First-principles data

rev-vdW-DF2 predicts that the reaction SiH3I* → SiH3* + I* on Co/Si-terminated CoSi2(110) (remark: not checked against measurements) has a reaction energy with each species adsorbed separately of -0.43 eV. LAK ΔSCF on r2SCAN geometries predicts that an In atom (neighbours O at 2.10, 2.11, 2.22, 2.35, 2.40, 2.45 and 2.62 Å; nearest metal Ga at 3.13 Å) in amorphous In-Ga-Zn-O (In:Ga:Zn = 3:2:1) (melt-quench model no. 4, without defects) (remark: not checked against measurements; a learned potential made the glass) has a ΔBE(In 3d) relative to the In mean in the defect-free film of 0.24 eV. r²SCAN predicts that an iridium-for-calcium substitution in cubic CaF2 (remark: this charge state isn't settled) has a nearest-neighbor Ir-F distance (charge state +3) of 2.02 Å, an off-center distance of the Ir dopant, charge state +3 of 0.00 Å, a nearest-neighbor Ir-F distance (charge state +2) of 2.01 Å, an off-center distance of the Ir dopant, charge state +2 of 0.00 Å, a nearest-neighbor Ir-F distance (charge state +1) of 2.05 Å and an off-center distance of the Ir dopant, charge state +1 of 0.00 Å. detailed balance with unit sticking on r2SCAN+rVV10//rev-vdW-DF2 gives cyclo[CH(SiH3)CHCHCHCH] adsorbed on Si-terminated ZrSi2(021) (axes c < a < b) (remark: the same calculation in rev-vdW-DF2 missed its lab check on binding energies) a log₁₀ of the desorption rate coefficient in s⁻¹ at 200 °C of 2.1, a log₁₀ of the desorption rate coefficient in s⁻¹ at 300 °C of 4.9 and a log₁₀ of the desorption rate coefficient in s⁻¹ at 400 °C of 6.8. r²SCAN predicts that solute Bi atoms in hexagonal NbSi2 in P6_222, #180 (chemical potentials bounded by the elemental phases or spontaneous vacancy formation, competing compounds not considered) (remark: this method missed its lab check) has an equilibrium activation energy Q for diffusion via Si vacancies in the Nb-rich limit, measured from its lowest-energy site of 2.01 eV and an activation energy for Si-vacancy-mediated diffusion at equilibrium under Si-rich conditions, referenced to the most stable site of 2.81 eV. PBEsol gives perovskite (SrTiO3)_8 containing 2 substitutional Pb at Sr positions (one SQS, cell shape and volume relaxed to zero stress, space group Pm) (remark: not checked against measurements; its symmetry isn't settled) a frequency of the lowest optical mode at Γ in the 40-atom cell without LO-TO splitting of 23 1/cm and a frequency of the highest zone-center optical mode (40 atoms per cell, no LO/TO splitting) of 816 1/cm. LAK on r2SCAN geometries gives a Ga atom (bonded to 4 O; 3.50 Å from the defect) at interstitial H (charge -1; as H on metal; nearest metals Ga at 1.7 Å, In at 1.9 Å, Ga at 3.1 Å, Ga at 3.2 Å and In at 3.2 Å) in amorphous InGaO_x (In/Ga = 1/2) (remark: such values missed their lab check; a learned potential made the glass; usually not the lowest form at this charge; includes a lasting rearrangement of the glass) a C_Q (e²qQ/h) of ⁷¹Ga of -11.1 MHz. HSE06 gives C on Si's site next to interstitial Na in diamond cubic Si in Fd-3m (net spin 0 μB at charge +1 and 1 μB at charge 0) (remark: one charge is never the lowest (negative U); the pair isn't bound at some charges; from an extrapolated curve; such values missed their lab check) an energy released on relaxing charge state 0 from the equilibrium geometry of charge state +1 to its own of 0.47 eV.